Computed values

Compound & Space group & Case & Method & Remark & Result \\
\hline
Ru & P6$_{3}$/mmc, hexagonal & freestanding (11$\bar{2}$0) thin film (t = 0.68 nm), 5 monolayers & r2SCAN & magnetic here, unlike the bulk, perhaps spuriously; functionals differ widely on its moments & maximum atomic magnetic moment 1.02 μB; minimum atomic magnetic moment m$_{min}$ (negative when opposite to the largest moment) 0.04 μB; sum of local magnetic moments per 10-atom cell 4.36 μB \\
Si$_{3}$H$_{8}$_ads + F_ads → SiH$_{3}$SiH$_{2}$SiH$_{2}$_ads + HF_ads over IrSi(011) with Si termination (cell axes b < a < c) & - & - & harmonic transition-state theory on r2SCAN+rVV10//rev-vdW-DF2 & the same calculation in rev-vdW-DF2 missed its lab check on barriers; an adsorbate has partly split & log10 of the backward rate constant in site⁻¹ s⁻¹ at 300 °C and unit coverages -5.5 \\
gas-phase reaction Ga(OEt)3 + H2O → Ga(OH)(OEt)2 + EtOH & - & - & ωB97M-V//PBE0-D3(BJ) & not checked against measurements & enthalpy of reaction at 298 K 0.8 kJ/mol; reaction Gibbs free energy at 298 K and 1 bar -9 kJ/mol; reaction Gibbs free energy at 500 K and 1 bar -18 kJ/mol; reaction Gibbs free energy at 700 K and 1 bar -28 kJ/mol \\
Br-substituted, OH-terminated amorphous InGaZnO$_{4}$ (rearranged, 5.2 OH nm⁻² replaced) & - & removal of one surface atom as GaBr3(g), 1.16 nm^2 surface supercell & RPBE//r2SCAN+rVV10 & not checked against measurements; a rebuilt layer, which a real surface needn't reach; an upper bound; one patch of a glass that a learned potential made & energy cost of removal at the easiest site found, with any ligands abstracted from the surface 2.33 eV \\
AlN & P6$_{3}$mc, hexagonal & γ-line for a rigid shift of 1/3[$\bar{1}$2$\bar{1}$0] on the (10$\bar{1}$0) plane, short-spacing cut, adjacent atomic layers separated by 0.90 Å & r2SCAN & not checked against measurements & unstable stacking fault energy γ$_{usf}$ with relaxation only normal to the slip plane 4248 mJ/m²; fractional slip displacement at the energy maximum, relaxed only along the plane normal 0.5; ideal shear strength (atoms relaxed only normal to the slip plane) 56.06 GPa \\
perovskite-type KTaO$_{3}$ & - & (001)-oriented film under -1% biaxial strain, space group P4mm & LDA & not checked against measurements & strain energy with respect to the stress-free structure 21.8 meV per formula unit; average biaxial stress (+ tensile, − compressive) -5.7 GPa \\
atomic Cl adsorbed on amorphous Al2O3 with 7.2 F per nm² & - & coverage 0.90 per nm² & rev-vdW-DF2//r2SCAN+rVV10 & not checked against measurements; one small patch, and a learned potential made the glass; the surface is metastable, as it has a lower form; a bond of the surface opens & ΔE$_{ads}$ (negative means binding) -0.87 eV; binding energy relative to ½ Cl$_{2}$ (negative = more stable than ½ Cl$_{2}$) 0.55 eV \\
Ge & - & O at an interstitial site ($\mathrm{O_{i}}$), minimum-energy configuration at every charge state & HSE06 & - & ΔE^f (q = 0, hydrostatic, ΔV/V$_{0}$ = -1.5%) 96 meV; ΔE^f (q = 0, hydrostatic, ΔV/V$_{0}$ = +1.5%) -93 meV; formation energy shift for q = 0 under -2% in-plane biaxial strain on (001), energetically preferred orientation 156 meV; formation energy shift for q = 0 under +2% in-plane biaxial strain on (001), energetically preferred orientation -167 meV; E$_{form}$(ε = -1%) − E$_{form}$(ε = 0), uniaxial σ ∥ [110], q = 0, lowest-energy orientation 0 meV; E$_{form}$(ε = +1%) − E$_{form}$(ε = 0), uniaxial σ ∥ [110], q = 0, lowest-energy orientation -79 meV \\
Si & - & complex formed by Fe at an interstitial site and H at an interstitial site ($\mathrm{Fe_{i}}$–$\mathrm{H_{i}}$), spin-polarized, total moment 2 μB at charge state +1 and 3 μB at charge state 0, not the lowest-energy structure but a metastable one at charge state +1 & HISS & such barriers missed their lab check, and real ones can be far lower & E$_{b}$ (Marcus), electron capture, q = +1 1.85 eV; ΔE$_{b}$ for hole capture, q = 0 (classical, from potential energy curves along the configuration coordinate) 0.25 eV; hole capture barrier from Marcus theory (initial charge state 0) 0.15 eV \\
GaAs & - & Sr on the Ga site (SrGa), off-centre Sr configuration with q = -1, phonon–electron scattering omitted & r2SCAN + T-matrix and Boltzmann transport & this method missed its lab check on dopants that give free carriers; the defect's scattering is probably a little low; rough, as an atom is too loosely held to be harmonic & defect concentration at which κ$_{latt}$(300 K) is 10% below its defect-free value 2.2e+18 per cm³; defect concentration at which κ$_{latt}$(300 K) is 50% below its defect-free value 4.9e+19 per cm³ \\
Si–O bond-breaking reaction in H$_{3}$PO$_{4}$-assisted aqueous hydrolysis of a low-k organosilicate, modeled by the Si(CH$_{3}$)(OH)$_{2}$-OSi(OH)$_{3}$ cluster & - & adduct-free direct pathway, 1 M etchant, 3 added explicit waters & LC-ωPBE-D3(BJ)/SMD//B3LYP-D4 & this method missed its lab check; the change with temperature is unreliable & log10 of the per-bond transition state theory rate in s⁻¹ at 80 °C in 1 M etchant -1.5; log10 of the per-bond transition state theory rate in s⁻¹ at 160 °C in 1 M etchant -1.1 \\
gaseous GeH2(OMe2) & - & name: (dimethyl ether)dihydridogermanium & ωB97M-V//ωB97X-D3(BJ) & - & Ge 4p character of the orbital vacated on vertical ionization 59 %; Ge 4s character of the orbital vacated on vertical ionization 21 %; H 1s character of the orbital vacated on vertical ionization 18 %; hole-orbital RMS radius (vertical ionisation) 1.7 Å \\